BeCd<sub>3</sub>Te<sub>4</sub> (space group P-43m, no. 215) by SCAN (remark: doubtful: it includes the strain energy of another functional's geometry) -> formation enthalpy -0.44 eV atom⁻¹
Sn<sub>3</sub>Te<sub>2</sub>I<sub>2</sub> (space group C2/m, no. 12) by OFR2 -> formation enthalpy -0.43 eV atom⁻¹
PbSb2SnO6 (space group R3) by MACE-MPA-0+D3(BJ) (machine-learned potential) -> formation enthalpy -1.46 eV atom⁻¹
PtV<sub>2</sub>S<sub>4</sub>Se<sub>2</sub> (space group C2/m, no. 12) by HSE06+D3(BJ) -> formation enthalpy -0.78 eV atom⁻¹
KNa<sub>2</sub>TlBr<sub>4</sub> (space group P2/m, no. 10) by PBEsol+D3 -> formation enthalpy -1.78 eV atom⁻¹
AgInSeTe (space group I2<sub>1</sub>2<sub>1</sub>2<sub>1</sub>, no. 24) by HSE -> formation enthalpy -0.47 eV atom⁻¹
Ga<sub>3</sub>AlAs<sub>3</sub>N (space group R3m, no. 160) by LDA (remark: doubtful: it includes the strain energy of another functional's geometry) -> formation enthalpy -0.27 eV atom⁻¹
InBiSnS (space group R3m) by HSE (remark: doubtful: it includes the strain energy of another functional's geometry) -> formation enthalpy -0.15 eV atom⁻¹
MgPd<sub>2</sub>As (space group Fm-3m, no. 225) by GGA-PBEsol -> formation enthalpy -0.51 eV atom⁻¹
Ca<sub>2</sub>AuGa<sub>3</sub> (space group Cm, no. 8) by HSE -> formation enthalpy -0.62 eV atom⁻¹
NaLiAu<sub>2</sub>F<sub>8</sub> (space group C2/m, no. 12) by rSCAN (remark: doubtful: it includes the strain energy of another functional's geometry) -> formation enthalpy -1.81 eV atom⁻¹
Mg<sub>6</sub>CdZn (space group I4/mmm, no. 139) by optB88-vdW (remark: doubtful: it includes the strain energy of another functional's geometry) -> formation enthalpy -0.02 eV atom⁻¹
MgCdZn<sub>2</sub>S<sub>3</sub>Se (space group Cm, no. 8) by PET-OMAD-S (machine-learned potential) -> formation enthalpy -0.87 eV atom⁻¹
CaMg5P4 (space group P-3m1) by r²SCAN -> formation enthalpy -0.96 eV atom⁻¹
Ru<sub>2</sub>B (space group Pnnm, no. 58) by r²SCAN+SOC -> formation enthalpy -0.01 eV atom⁻¹
Zr<sub>2</sub>In<sub>2</sub>N (space group R-3m, no. 166) by r²SCAN -> formation enthalpy -0.97 eV atom⁻¹